Sc2BiO (P4/nmm) (gap: HSE06) was studied in Meep, on r2SCAN, where its mask-induced best-focus difference between two pitches equals 10.3 nm and its image contrast of the mask's dense lines equals 93.8 %.
Within r²SCAN, a Ta4Co2N(110) slab (Fd-3m) is found to have a surface energy per unit area of 3.03 J/m².
Y3Te2S2 (C2/m) was studied in Ziman's formula (on r2SCAN's electron-phonon coupling, with PBEsol's spin-orbit correction), where its temperature coefficient of the phonon-limited resistivity at 300 K (r2SCAN, with any spin-orbit correction) equals 0.362 % per K.
Within Boltzmann equation in r2SCAN, with K's mass set to 220, K2SiN2 (Ibam) (temperature: 300, mass of: K, mass: 220.0) is found to have an orientation-averaged phonon thermal conductivity at 300 K from the Boltzmann transport equation using r²SCAN and a modified mass for one element of 10.45 W m⁻¹ K⁻¹, a largest principal value of the r2SCAN BTE lattice thermal conductivity tensor at 300 K with the mass of one element artificially altered of 29.95 W m⁻¹ K⁻¹, a lowest directional κL at 300 K (r2SCAN, phonon BTE, mass of one element altered) of 0.61 W m⁻¹ K⁻¹, a κ_lat anisotropy ratio (max/min) at 300 K from the r2SCAN phonon BTE with mass substitution on a single element of 48.79, a direction-averaged κL at 300 K without isotope scattering (r2SCAN phonon BTE, modified atomic mass for one element) of 11.16 W m⁻¹ K⁻¹ and a mean phonon Γ/ω at 300 K (r2SCAN BTE, atomic mass of one species altered) of 2.60 %.
Within r2SCAN+rVV10, a Sc2NiAs(001) slab (P21/m) is found to have a vacuum work function of 2.69 eV.
Within HSE06, Al2TeSe4 (I4/m) is found to have a computed smallest direct gap of 2.68 eV, a crystal density of 4.38 g/cm^3 and a signed distance to the hull of all other phases (positive above) of 9 meV/atom.
Within r2SCAN+rVV10, Mg3In2Se6 (R3) is found to have a largest eigenvalue of κ_lat (r2SCAN, phonon BTE, T = 300 K) of 3.88 W m⁻¹ K⁻¹.
Within derived from AMSET without the carriers' screening of phonons (r2SCAN's bands fitted to HSE06's, with spin-orbit coupling), and from the phonons' Boltzmann equation (r2SCAN+rVV10), ordered Mg0.75Cd0.25Te (P-43m) is found to have a figure of merit zT at 900 K and optimal electron doping, with κl scaled from its 300 K value of 0.219.
Sb2TeI (R-3m) was studied in r2SCAN+rVV10, where its rigidity modulus equals 13 GPa and its E equals 32 GPa.
Within linear response in r2SCAN, WNiB2 (Amm2) is found to have a λ of 0.60.
Ba2NiGa (Amm2) was studied in r2SCAN+rVV10, where its cell volume per atom equals 31.1 Å^3/atom.
SnTe2 (tin ditelluride) (I-42d) was studied in r²SCAN, where its cell volume per atom equals 40.0 Å^3/atom.
Within HSE06, LiMgInO3 (Imm2) is found to have a computed band-gap energy of 4.25 eV.
Hf3TiN4 (R-3m) was studied in r2SCAN+DMFT at 600 K with no U on the anions, where its DMFT optical spectral weight below 0.5 eV relative to band theory equals 102 %, its daylight transmittance of a 10 nm film of the metal from dynamical mean-field theory equals 58 %, its DMFT solar absorptance of a flat surface equals 15.5 %, its absorption coefficient at a wavelength of 5000 nm from dynamical mean-field theory equals 77.2 per μm, its reflectivity at 5000 nm (DMFT) equals 97 % and its band gap in the paramagnetic state (DMFT optics) equals 0.0 eV.
La10Sn4O3 (I4/mmm) was studied in r²SCAN, where its bulk modulus B equals 68 GPa.
Within r²SCAN, a Nb8Os(631) slab (I4/mmm) is found to have a vacuum work function of 3.75 eV.